| formula | space group | method | remark | result |
|---|---|---|---|---|
| Mg<sub>2</sub>FeWO<sub>6</sub> | No. 1 | r²SCAN+U | - | electron effective mass m* 3.60 mₑ |
| LaCo<sub>2</sub>GeN | No. 63 | r²SCAN | - | volume dependence of the magnetic moment, ∂ln m/∂ln V 1.68; bulk modulus 127 GPa |
| Ca<sub>2</sub>Pd<sub>4</sub>Ga<sub>3</sub>Al | No. 115 | r²SCAN | - | volume-normalized absorption cross section of a small nanosphere in water (400–700 nm) 33 μm²/μm³; volume-normalized absorption cross section of a small nanosphere in water (700–1350 nm) 3.7 μm²/μm³ |
| CaLa<sub>2</sub>O<sub>2</sub> | No. 139 | r²SCAN+rVV10 | metallic, and in good metals electrons carry most of the heat | Pugh's ratio B/G 1.49; longitudinal sound velocity 3.86 km s⁻¹; transverse acoustic velocity 2.30 km s⁻¹; mean sound speed 2.55 km s⁻¹; Debye temp. 244 K; minimum lattice thermal conductivity 0.49 W/(m K) |
| La3SbP2 | Immm | r²SCAN+rVV10 | - | CIELAB lightness L* 64; colour parameter a* 2; yellowness (b*) -1; CIELAB chroma C* 3 |
| Hg<sub>4</sub>TeSe<sub>2</sub>S | No. 121 | r²SCAN+rVV10 | - | fraction of incident sunlight absorbed by an opaque specimen 68 %; visible transmittance T<sub>vis</sub> at a film thickness of 10 nm 42 %; width of the hyperbolic region 0.00 eV; mean imaginary part of the interband dielectric function from 800 to 2500 nm 4.3 |
| FrAmI<sub>3</sub> | No. 63 | r²SCAN+rVV10 | - | electron effective mass m<sub>n</sub>* (density of states) 0.44 mₑ; 300 K effective density of conduction-band states N<sub>C</sub> 7.3e+18 per cm³; splitting between the lowest CB and the next like-spin CB 0.04 eV; separation between E<sub>c</sub>↑ and E<sub>c</sub>↓ 0.62 eV; m<sub>h</sub>* 4.9 mₑ; hole density-of-states effective mass 5.2 mₑ |
| SrRhSb<sub>2</sub> | No. 63 | r²SCAN+rVV10 | metallic, and in good metals electrons carry most of the heat | Pugh's ratio B/G 2.98; longitudinal sound velocity 3.85 km s⁻¹; transverse acoustic velocity 1.85 km s⁻¹; mean sound speed 2.08 km s⁻¹; Debye temp. 210 K; minimum lattice thermal conductivity 0.48 W/(m K) |